Computed values

Formula & Symmetry & System & experimental value & Theory & Remark & Result \\
\hline
ordered Sn$_{0.125}$Si$_{0.875}$ & R3, rhombohedral & at the lattice parameters of GeSi$_{7}$ & - & LDA & - & density of states within about 0.2 eV of the Fermi level 0.124 states/eV per atom \\
Ba3Ti2SnO9 & Cmmm & -3% biaxial strain in the (001) plane & - & r2SCAN & doubtful & hole mass (harmonic mean over directions) 1.204 m_e \\
TiTaSi2 & Pmm2 & - & - & RPBE & doubtful: it includes the strain energy of another functional's geometry & formation energy -0.34 eV per atom \\
ordered TiPtGe$_{0.5}$Si$_{0.5}$ & P$\bar{4}$m2, tetragonal & +1.5% biaxial strain parallel to (001) & - & PBEsol & - & volume 17.1 Å³ per atom \\
InGaO$_{3}$ & R3c, rhombohedral & -0.8% biaxial strain parallel to (0001) & unstrained InGaO3 (β-Ga2O3 type, C2/m): band gap 3.3 eV (approximate) & PBE & - & computed band gap 1.87 eV \\
Ga$_{4}$B$_{2}$N$_{3}$Sb$_{3}$ & Cm, monoclinic & - & - & PET-MAD-S 1.6 (machine-learned potential) & - & volume 17.0 Å³ per atom \\
W4SeTe7 & P3m1 & - & - & LDA & - & formation energy -0.05 eV per atom \\
PbHgSe$_{2}$ & - & two-dimensional crystal, in-plane ε$_{xx}$ = ε$_{yy}$ = +1.5% & - & LDA & doubtful & ionization energy 5.96 eV \\
LaVO$_{3}$ & Pm$\bar{3}$m, cubic & - & LaVO3 (distorted perovskite): ordered moment 1.3 μB (for V, 4.2 K, neutron diffraction) & TPSS & not the ground state; doubtful & spin polarisation near the Fermi level 88.40 %; largest spin moment on one atom 1.653 μB \\
MnCoNi$_{2}$ & Pmmm, orthorhombic & under uniaxial strain of -1.6% in the [100] direction & - & PBEsol & - & computed band gap 0.00 eV \\
MgGePb$_{2}$N$_{4}$ & Aem2, orthorhombic & - & - & optB88-vdW & - & formation energy 0.09 eV per atom \\
ordered GaSe$_{0.75}$S$_{0.25}$ & P3m1, trigonal & - & - & PBE+D3(BJ) & - & volume 23.7 Å³ per atom \\